Simulation summary

Q: What does GGA-PBEsol give for CuO in P42/mmc?
A: The energy of formation is -0.6 eV/atom.
Experimentally, CuO (C2/c) has a formation enthalpy of -157 kJ/mol (298 K).

Task: estimate the GGA-PBEsol result for CaMgO4 in P21/c, #14.
Answer: volume 11 Å³/atom